Crystal & Space group & Case & Theory & Shortest Na–P bond length, q = -2 [Å] & Δr(Na) from the lattice site, q = -2 [Å] \\
\hline
cubic Al3GaP4 & P-43m & Na_Ga, alloy with ordered site occupancies & DD-RSH-CAM & 2.58 & 0.02 \\